[DD-PBE0 on HSE06 geometries] monoclinic HfO2 [P21/c], Pb on Hf's site, charge -1, spin 1/2, about C1 symmetry, nucleus: O with 3 Hf at 2.12 to 2.19 Å and 1 Pb at 2.30 Å, 2.3 Å from the atom with the most spin (remark: this charge is never the stable one): isotropic ¹⁷O hyperfine coupling a = -72.9 MHz, axial ¹⁷O hyperfine coupling b (A∥ = a + 2b) = -16.6 MHz, quadrupole coupling eQVzz/h of ¹⁷O = -1.04 MHz, net spin on the atom (in its Voronoi cell) = 0.106 electrons
[DFT-HSE06] monoclinic zirconium dioxide, (Sc_Zr + Sc_Zr) complex, charge -1, spin 1/2, about C1 symmetry, nucleus: O with 2 Zr at 2.04 to 2.13 Å and 1 Sc at 2.06 Å, 2.84 Å from the atom with the most spin (remark: this charge is never the stable one): isotropic ¹⁷O hyperfine coupling a = -6.41 MHz, axial ¹⁷O hyperfine coupling b (A∥ = a + 2b) = -5.72 MHz, quadrupole coupling eQVzz/h of ¹⁷O = -0.87 MHz, field-gradient asymmetry η = 0.62, net spin on the atom (in its Voronoi cell) = 0.032 electrons, net s spin on the atom (in its PAW sphere) = 0.001 electrons